When the gas-phase reaction SbMe2(SiH3) → SbMe2 + SiH3 is calculated with PBE0-D3(BJ), the reactant Sb-Si distance to the leaving group is 2.570 Å, the Wiberg-Mayer bond order to the leaving group (total) is 0.99, the relaxed bond force constant k_relaxed for the bond that dissociates is 138 N/m, the net charge on the dissociating ligand in the undissociated reactant from Bader analysis is -0.02 e and the electronic bond dissociation energy without fragment relaxation is 252 kJ mol⁻¹.
We ran PBE0-D3(BJ) on the gas-phase reaction SbMe2(SiMe3) → SbMe2 + SiMe3 and found that its reactant Sb-Si distance to the leaving group is 2.582 Å, its Wiberg-Mayer bond order to the leaving group (total) is 0.93, its relaxed bond force constant k_relaxed for the bond that dissociates is 134 N/m, its net charge on the dissociating ligand in the undissociated reactant from Bader analysis is 0.10 e and its electronic bond dissociation energy without fragment relaxation is 255 kJ mol⁻¹.